Simulation summary

clean copper (100) surface, ordered monolayer of the thiol C12H26S (R-SH → RS* + ½ H2, R = dodecyl), grafting density 4.51 molecules/nm², 2 per simulation cell by rev-vdW-DF2 (remark: not checked against measurements; without the metal adatoms that real thiolates bind) → reaction energy per molecule (from the uncoated surface and the gas, negative if favourable) -2.36 eV, reaction energy per area (from the uncoated surface and the gas, negative if favourable) -10.6 eV/nm²
clean tungsten (110) surface, ordered monolayer of the sulfonic acid C12H26O3S (R-SO3H → RSO3* + ½ H2, R = dodecyl), grafting density 3.54 molecules/nm², 1 per simulation cell by optB88-vdW on rev-vdW-DF2 geometries (remark: not checked against measurements) → reaction energy per molecule (from the uncoated surface and the gas, negative if favourable) -3.76 eV